Relaxed structures from a DFT study of Ga on Al's site at the Sb core of the 30° Shockley partial in AlSb (F-43m)

They can include metastable forms and reference structures, such as a clean host or a free molecule. Learned potentials proposed many of the starting structures, and made any amorphous part.

The defect in the dipole's cell (Al287GaSb288, charge -1, net moment 1 μB), relaxed in r2SCAN:
576
Lattice="23.3494 -21.4254 1.0394 22.1577 21.4254 -0.9375 0 0 17.4789" pbc="T T T"
Sb 13.617 10.243 -0.404
Al 16.158 11.126 -0.266
Al 31.3 11.148 -0.33
Sb 18.734 6.678 -0.216
Sb 26.315 6.667 -0.181
Al 21.262 7.56 -0.179
Al 28.83 7.555 -0.24
Sb 21.237 10.235 -0.193
Sb 28.797 10.227 -0.242
Al 23.762 11.123 -0.186
Sb 16.188 13.808 -0.237
Al 18.728 14.694 -0.158
Al 26.288 14.696 -0.178
Al 26.389 3.994 -0.122
Sb 23.768 13.799 -0.146
Sb 18.797 17.37 -0.064
Sb 26.327 17.371 -0.092
Al 16.53 0.438 0.04
Al 24.005 0.43 0.035
Al 21.336 18.278 -0.036
Sb 14.061 -0.473 0.094
Al 29.274 -3.122 0.249
Al 14.11 -3.149 0.288
Sb 34.469 -3.914 0.413
Al 11.683 -6.822 0.504
Al 34.449 -6.618 0.52
Sb 11.672 -4.193 0.513
Sb 9.143 -7.624 0.645
Al 6.678 -3.128 0.782
Al 37.03 -3.07 0.908
Sb 6.764 -0.443 0.972
Al 4.299 0.466 1.044
Sb 44.896 -0.467 1.168
Al 42.4 0.443 1.232
Sb 4.618 3.132 1.321
Sb 37.196 -0.41 1.365
Al 7.189 3.994 1.399
Sb 7.246 6.679 1.495
Al 37.583 4.075 1.614
Sb 37.625 6.736 1.653
Al 9.797 7.537 1.693
Sb 12.431 3.049 1.822
Sb 35.075 3.255 1.806
Al 32.591 7.619 1.802
Sb 32.573 10.278 1.829
Al 12.348 11.166 1.756
Al 14.956 3.986 1.944
Sb 14.912 6.669 1.862
Sb 30.099 6.676 1.936
Sb 17.434 10.239 1.932
Al 30.163 4 2.001
Sb 22.531 6.668 2.013
Al 17.447 7.559 1.954
Al 25.052 7.554 2.004
Sb 25.02 10.228 1.994
Al 19.967 11.124 1.99
Al 27.538 11.116 1.951
Sb 19.985 13.802 2.03
Sb 27.531 13.787 1.989
Al 22.514 14.696 2.048
Sb 32.745 -0.457 2.116
Sb 20.079 3.109 2.062
Sb 27.657 3.104 2.066
Al 22.6 3.994 2.076
Sb 22.569 17.371 2.142
Al 25.096 18.281 2.116
Sb 10.377 -0.667 2.157
Sb 25.308 -0.463 2.214
Al 20.235 0.439 2.232
Al 27.817 0.431 2.177
Sb 17.73 -0.454 2.274
Al 12.759 0.406 2.253
Sb 20.404 -18.302 2.394
Al 22.925 -17.397 2.358
Sb 22.997 -14.72 2.439
Al 22.994 -6.692 2.444
Sb 22.932 -4.019 2.369
Al 17.87 -3.126 2.394
Al 25.453 -3.133 2.376
Al 17.977 -13.808 2.503
Al 25.526 -13.829 2.451
Sb 25.552 -11.151 2.48
Sb 17.982 -11.138 2.528
Al 20.498 -10.252 2.48
Al 28.085 -10.266 2.528
Sb 20.475 -7.579 2.46
Sb 28.077 -7.588 2.496
Al 15.42 -6.7 2.541
Sb 15.369 -4.027 2.478
Sb 30.569 -4.016 2.476
Al 33.095 -3.081 2.529
Al 30.61 -6.693 2.577
Al 35.058 0.716 2.615
Sb 33.171 -11.188 2.685
Al 12.941 -10.286 2.668
Sb 12.924 -7.626 2.7
Sb 35.72 -7.561 2.737
Ga 10.401 -3.236 2.66
Al 7.885 -6.746 2.846
Sb 7.905 -4.088 2.915
Al 38.27 -6.706 2.977
Sb 38.329 -4.026 3.068
Al 8.182 0.427 3.131
Al 40.892 -3.149 3.168
Sb 3.088 -0.461 3.232
Al 0.596 0.451 3.297
Sb 41.152 -0.479 3.398
Al 38.656 0.394 3.502
Sb 8.492 3.079 3.583
Sb 38.806 3.096 3.748
Al 11.07 3.899 3.934
Sb 11.077 6.607 3.911
Al 36.371 7.609 3.857
Al 33.872 4.177 4.002
Sb 33.833 6.815 3.993
Al 13.61 7.545 4.022
Sb 13.616 10.242 3.967
Al 31.315 11.137 4.036
Al 28.837 7.565 4.126
Sb 28.803 10.236 4.125
Al 16.155 11.131 4.105
Sb 16.178 13.815 4.137
Sb 16.259 3.102 4.169
Sb 31.43 3.103 4.173
Al 18.79 3.994 4.228
Al 26.39 3.994 4.244
Sb 18.727 6.67 4.154
Sb 26.323 6.668 4.186
Al 21.257 7.555 4.191
Sb 21.235 10.231 4.176
Al 23.761 11.122 4.183
Sb 23.771 13.799 4.222
Al 18.719 14.695 4.217
Al 26.293 14.695 4.19
Al 31.525 0.407 4.326
Sb 23.879 3.104 4.269
Sb 18.777 17.371 4.318
Sb 26.345 17.372 4.273
Al 21.315 18.277 4.339
Sb 21.539 -0.458 4.406
Sb 29.026 -0.465 4.406
Al 16.422 0.435 4.439
Al 24.042 0.433 4.389
Sb 24.169 -18.295 4.537
Al 21.661 -3.129 4.544
Sb 13.905 -0.475 4.538
Al 19.149 -17.405 4.595
Al 26.709 -17.393 4.551
Sb 26.786 -14.715 4.639
Al 21.737 -13.828 4.632
Sb 24.264 -7.585 4.638
Al 19.212 -6.694 4.646
Sb 19.151 -4.023 4.574
Sb 26.735 -4.028 4.583
Al 29.26 -3.127 4.626
Sb 19.219 -14.725 4.67
Al 29.328 -13.833 4.707
Sb 21.756 -11.15 4.662
Sb 29.364 -11.148 4.726
Al 16.724 -10.256 4.724
Al 24.28 -10.261 4.66
Sb 16.7 -7.587 4.708
Al 26.792 -6.702 4.667
Al 14.099 -3.143 4.663
Sb 14.218 -11.162 4.821
Al 31.905 -10.259 4.844
Sb 31.921 -7.563 4.786
Sb 34.487 -3.912 4.777
Al 11.642 -6.709 4.879
Al 34.455 -6.618 4.886
Sb 11.603 -4.029 4.885
Sb 9.14 -7.623 5.013
Al 6.714 -3.156 5.143
Al 35.117 0.715 5.23
Al 37.07 -3.103 5.256
Sb 6.906 -0.474 5.308
Al 4.404 0.452 5.403
Sb 44.825 -0.465 5.561
Al 42.327 0.444 5.637
Sb 37.43 -0.477 5.713
Sb 4.634 3.126 5.686
Al 7.195 4.001 5.753
Sb 7.249 6.684 5.858
Al 37.609 4.076 5.952
Sb 37.634 6.737 6.019
Sb 35.119 3.231 6.13
Al 9.799 7.541 6.058
Al 12.347 11.168 6.125
Sb 12.399 3.037 6.205
Sb 14.901 6.655 6.235
Al 32.585 7.626 6.206
Sb 32.572 10.282 6.214
Al 14.944 3.968 6.321
Al 30.152 4.005 6.339
Sb 30.093 6.68 6.305
Al 17.44 7.55 6.324
Sb 17.43 10.231 6.298
Al 27.537 11.109 6.322
Sb 20.087 3.11 6.428
Sb 27.649 3.104 6.436
Al 22.607 3.994 6.445
Sb 22.534 6.668 6.381
Al 25.054 7.552 6.37
Sb 25.018 10.225 6.363
Al 19.965 11.118 6.358
Sb 19.986 13.795 6.395
Sb 27.524 13.778 6.363
Al 22.514 14.692 6.414
Sb 32.963 -0.396 6.47
Sb 22.571 17.369 6.502
Al 25.095 18.281 6.474
Sb 17.777 -0.463 6.587
Sb 25.279 -0.467 6.603
Al 20.271 0.44 6.571
Al 27.776 0.431 6.577
Al 22.912 -17.395 6.732
Sb 22.93 -4.022 6.743
Al 25.449 -3.136 6.749
Sb 20.387 -18.301 6.769
Sb 22.991 -14.718 6.811
Al 25.52 -13.822 6.822
Sb 25.552 -11.144 6.85
Sb 20.474 -7.58 6.834
Al 22.993 -6.695 6.817
Sb 15.385 -4.045 6.828
Sb 30.594 -3.993 6.84
Al 17.884 -3.134 6.751
Al 12.659 0.409 6.763
Al 17.983 -13.807 6.869
Sb 17.984 -11.137 6.901
Al 20.5 -10.252 6.852
Al 28.087 -10.258 6.9
Sb 28.086 -7.577 6.866
Al 15.434 -6.716 6.899
Al 30.622 -6.677 6.945
Al 33.126 -3.046 6.886
Al 12.944 -10.301 7.011
Sb 12.936 -7.645 7.007
Sb 33.171 -11.186 7.054
Sb 35.716 -7.559 7.11
Al 7.878 -6.768 7.221
Al 10.383 -3.282 7.174
Sb 7.872 -4.109 7.316
Al 38.263 -6.701 7.359
Sb 38.309 -4.019 7.466
Al 40.869 -3.138 7.551
Sb 3.1 -0.459 7.554
Al 0.611 0.454 7.63
Al 7.998 0.473 7.582
Sb 10.372 -0.668 7.791
Sb 41.056 -0.461 7.818
Al 38.552 0.471 7.96
Sb 8.463 3.106 7.961
Sb 38.788 3.145 8.133
Al 36.37 7.605 8.224
Al 11.061 3.914 8.317
Al 33.871 4.053 8.345
Sb 11.069 6.617 8.283
Sb 13.615 10.243 8.335
Sb 33.858 6.724 8.352
Al 13.607 7.547 8.393
Al 31.301 11.139 8.409
Sb 16.28 3.106 8.535
Sb 31.394 3.13 8.531
Sb 18.735 6.678 8.522
Al 28.831 7.553 8.5
Sb 21.235 10.233 8.546
Sb 28.797 10.224 8.497
Al 16.158 11.125 8.473
Sb 16.186 13.807 8.502
Al 31.61 0.467 8.613
Sb 23.878 3.102 8.642
Al 18.803 4.004 8.593
Al 26.39 3.994 8.617
Sb 26.316 6.666 8.558
Al 21.264 7.559 8.559
Al 23.761 11.12 8.553
Sb 23.762 13.795 8.593
Al 18.726 14.692 8.582
Al 26.282 14.687 8.561
Sb 26.307 17.362 8.646
Sb 29.102 -0.455 8.742
Sb 18.792 17.369 8.675
Al 21.33 18.277 8.704
Sb 14.116 -0.495 8.841
Sb 21.509 -0.459 8.788
Al 16.573 0.447 8.772
Al 24.014 0.43 8.772
Sb 24.174 -18.294 8.901
Al 26.712 -17.392 8.913
Sb 19.143 -4.022 8.947
Al 21.654 -3.13 8.916
Al 19.148 -17.397 8.974
Sb 19.216 -14.719 9.044
Sb 26.787 -14.715 9.003
Al 21.736 -13.825 9.005
Sb 21.759 -11.148 9.033
Al 24.283 -10.258 9.032
Sb 24.27 -7.582 9.008
Al 19.204 -6.695 9.018
Al 26.798 -6.695 9.036
Sb 26.745 -4.019 8.951
Al 14.145 -3.175 9.026
Al 29.274 -3.122 8.989
Al 29.33 -13.839 9.076
Sb 29.364 -11.153 9.096
Al 16.716 -10.262 9.095
Sb 16.691 -7.591 9.084
Sb 14.202 -11.154 9.193
Al 31.903 -10.26 9.213
Sb 31.916 -7.564 9.157
Al 11.694 -6.868 9.235
Sb 11.713 -4.239 9.236
Sb 34.468 -3.913 9.153
Al 34.448 -6.617 9.26
Sb 9.143 -7.633 9.383
Al 6.656 -3.153 9.519
Al 37.03 -3.069 9.648
Sb 6.706 -0.462 9.704
Al 4.254 0.478 9.794
Sb 44.881 -0.467 9.912
Al 42.389 0.444 9.973
Sb 37.197 -0.409 10.104
Sb 4.613 3.137 10.063
Al 7.186 4 10.145
Sb 7.242 6.684 10.237
Al 37.583 4.075 10.355
Sb 37.625 6.736 10.396
Al 9.795 7.543 10.435
Sb 35.075 3.255 10.547
Al 32.591 7.617 10.542
Al 12.348 11.167 10.496
Sb 12.445 3.067 10.556
Sb 14.916 6.676 10.601
Sb 32.574 10.275 10.57
Al 14.973 3.996 10.684
Al 30.163 3.999 10.741
Sb 30.099 6.675 10.676
Al 17.451 7.563 10.694
Al 25.053 7.555 10.743
Sb 17.435 10.241 10.671
Sb 25.02 10.227 10.734
Al 19.968 11.125 10.729
Al 27.539 11.114 10.691
Sb 27.531 13.784 10.728
Sb 10.442 -0.677 10.752
Sb 20.084 3.11 10.8
Sb 27.657 3.103 10.806
Al 22.604 3.996 10.815
Sb 22.533 6.669 10.752
Sb 19.983 13.802 10.769
Al 22.512 14.694 10.789
Sb 32.745 -0.456 10.857
Al 27.818 0.431 10.918
Sb 22.563 17.37 10.881
Al 25.087 18.278 10.858
Sb 17.758 -0.457 11.005
Sb 25.308 -0.463 10.956
Al 12.831 0.435 10.965
Al 20.256 0.441 10.968
Sb 20.4 -18.301 11.135
Al 22.921 -17.394 11.099
Sb 22.934 -4.019 11.111
Al 17.886 -3.13 11.131
Al 25.455 -3.133 11.116
Sb 22.994 -14.718 11.18
Al 17.977 -13.809 11.243
Al 25.523 -13.827 11.192
Sb 25.55 -11.149 11.22
Al 20.499 -10.253 11.221
Sb 20.476 -7.58 11.202
Sb 28.076 -7.586 11.237
Al 22.995 -6.692 11.185
Sb 15.388 -4.042 11.221
Sb 30.568 -4.015 11.216
Sb 17.982 -11.139 11.27
Al 28.083 -10.264 11.27
Al 15.431 -6.714 11.278
Al 30.61 -6.692 11.318
Al 33.095 -3.08 11.269
Sb 33.17 -11.184 11.424
Al 12.945 -10.301 11.406
Sb 12.935 -7.644 11.436
Al 10.413 -3.289 11.361
Al 35.059 0.716 11.356
Sb 35.72 -7.56 11.476
Al 7.885 -6.754 11.585
Al 38.27 -6.705 11.717
Sb 7.895 -4.092 11.653
Sb 38.328 -4.026 11.808
Al 8.175 0.438 11.782
Al 40.891 -3.148 11.909
Sb 3.064 -0.464 11.976
Al 0.578 0.454 12.039
Sb 41.149 -0.479 12.142
Al 38.653 0.394 12.244
Sb 8.51 3.073 12.312
Sb 38.805 3.096 12.489
Sb 11.079 6.613 12.647
Al 36.371 7.611 12.6
Al 11.089 3.907 12.679
Al 33.872 4.177 12.743
Sb 33.833 6.816 12.734
Sb 13.617 10.245 12.706
Al 13.614 7.548 12.763
Al 16.157 11.133 12.845
Al 31.315 11.141 12.776
Sb 16.267 3.108 12.909
Sb 31.43 3.104 12.913
Sb 18.731 6.674 12.894
Sb 26.324 6.669 12.926
Al 21.261 7.558 12.93
Al 28.838 7.566 12.866
Sb 21.237 10.234 12.915
Sb 28.803 10.237 12.865
Al 23.763 11.124 12.923
Sb 16.179 13.817 12.877
Al 26.296 14.697 12.93
Sb 23.879 3.105 13.01
Al 18.797 3.998 12.966
Al 26.39 3.995 12.985
Sb 23.774 13.801 12.961
Al 18.72 14.695 12.958
Sb 26.347 17.374 13.01
Sb 29.025 -0.465 13.148
Al 24.042 0.434 13.132
Al 31.524 0.408 13.067
Sb 18.778 17.372 13.058
Al 21.316 18.277 13.081
Sb 13.941 -0.475 13.239
Sb 21.539 -0.457 13.152
Al 16.447 0.441 13.156
Sb 24.166 -18.294 13.277
Al 19.147 -17.404 13.337
Al 26.706 -17.392 13.295
Sb 19.152 -4.021 13.32
Sb 26.735 -4.027 13.325
Al 21.661 -3.128 13.286
Sb 19.217 -14.724 13.412
Sb 26.785 -14.714 13.38
Al 21.736 -13.827 13.374
Sb 21.755 -11.149 13.404
Al 24.279 -10.26 13.402
Sb 24.263 -7.584 13.379
Al 19.212 -6.693 13.388
Al 26.792 -6.701 13.408
Al 14.108 -3.147 13.393
Al 29.26 -3.127 13.366
Al 29.327 -13.833 13.452
Sb 29.364 -11.148 13.467
Al 16.724 -10.255 13.466
Sb 16.701 -7.587 13.455
Sb 31.921 -7.563 13.527
Sb 34.487 -3.912 13.517
Sb 14.217 -11.16 13.568
Al 31.905 -10.259 13.585
Al 11.648 -6.715 13.604
Al 34.455 -6.618 13.626
Sb 11.614 -4.036 13.612
Sb 9.142 -7.619 13.753
Al 6.714 -3.15 13.884
Al 37.07 -3.104 13.997
Sb 6.94 -0.468 14.001
Al 35.116 0.714 13.971
Al 4.426 0.449 14.115
Sb 44.823 -0.466 14.307
Al 42.326 0.444 14.38
Sb 4.641 3.122 14.421
Sb 37.429 -0.478 14.455
Al 7.206 3.986 14.496
Sb 7.254 6.673 14.593
Al 37.609 4.078 14.693
Sb 37.633 6.738 14.762
Al 9.802 7.537 14.801
Sb 12.418 3.051 14.936
Sb 35.119 3.231 14.871
Al 32.585 7.63 14.946
Al 12.348 11.168 14.866
Sb 14.909 6.664 14.974
Sb 30.093 6.682 15.046
Sb 17.434 10.236 15.038
Sb 32.571 10.287 14.955
Al 14.952 3.979 15.061
Al 30.152 4.006 15.079
Sb 22.534 6.669 15.121
Al 17.445 7.557 15.064
Al 25.055 7.554 15.11
Sb 25.02 10.227 15.103
Al 19.969 11.122 15.098
Al 27.538 11.114 15.062
Sb 19.99 13.799 15.135
Sb 27.528 13.783 15.102
Sb 32.963 -0.397 15.21
Sb 20.085 3.111 15.17
Sb 27.649 3.105 15.176
Al 22.605 3.995 15.185
Al 22.518 14.695 15.154
Sb 22.579 17.371 15.241
Al 25.106 18.284 15.216
Sb 17.76 -0.457 15.333
Sb 25.276 -0.466 15.346
Al 20.258 0.441 15.313
Al 27.774 0.432 15.318
Al 12.655 0.41 15.42
Sb 20.387 -18.301 15.509
Al 22.912 -17.395 15.473
Sb 22.928 -4.02 15.486
Al 17.873 -3.128 15.491
Al 25.448 -3.135 15.49
Sb 22.991 -14.718 15.551
Al 17.983 -13.805 15.611
Al 25.52 -13.822 15.564
Sb 17.983 -11.135 15.644
Sb 25.552 -11.144 15.59
Al 20.499 -10.251 15.593
Al 28.087 -10.258 15.641
Sb 20.472 -7.578 15.577
Sb 28.087 -7.577 15.606
Al 15.426 -6.705 15.639
Al 22.992 -6.693 15.558
Sb 15.373 -4.034 15.577
Sb 30.594 -3.993 15.58
Al 33.126 -3.046 15.626
Al 30.622 -6.677 15.685
Sb 33.172 -11.188 15.793
Al 12.94 -10.284 15.754
Sb 12.926 -7.625 15.755
Sb 35.716 -7.559 15.849
Al 10.391 -3.238 15.881
Al 7.881 -6.75 15.962
Al 38.263 -6.701 16.099
Sb 7.885 -4.094 16.052
Sb 38.31 -4.02 16.206
Al 40.871 -3.138 16.292
Sb 10.429 -0.649 16.344
Sb 3.129 -0.457 16.282
Al 8.064 0.451 16.29
Al 0.633 0.451 16.364
Sb 41.057 -0.462 16.561
Al 38.554 0.47 16.702
Sb 8.474 3.093 16.699
Sb 38.789 3.144 16.873
Sb 11.073 6.609 17.021
Al 36.368 7.613 16.965
Al 11.066 3.901 17.054
Al 33.871 4.055 17.085
Sb 33.857 6.726 17.091
Al 13.608 7.546 17.132
Sb 16.275 3.104 17.277
Sb 31.395 3.131 17.271
Al 18.796 4.003 17.334
Al 31.61 0.468 17.353
Sb 23.875 3.102 17.383
Sb 21.496 -0.457 17.531
Sb 29.102 -0.455 17.481
Sb 24.18 -18.295 17.638
Al 19.149 -17.398 17.714
Al 26.72 -17.397 17.651
Sb 26.791 -14.718 17.741
Al 21.736 -13.825 17.745
Sb 24.27 -7.582 17.747
Sb 19.134 -4.017 17.689
Sb 26.745 -4.019 17.691
Al 21.647 -3.128 17.656
Sb 19.217 -14.719 17.783
Al 29.335 -13.844 17.813
Sb 29.366 -11.157 17.834
Sb 21.759 -11.148 17.773
Al 16.712 -10.254 17.836
Al 24.283 -10.258 17.772
Sb 16.683 -7.582 17.825
Al 19.197 -6.69 17.758
Al 26.798 -6.695 17.775
Sb 14.197 -11.144 17.934
Sb 31.917 -7.566 17.897
Al 31.905 -10.263 17.953
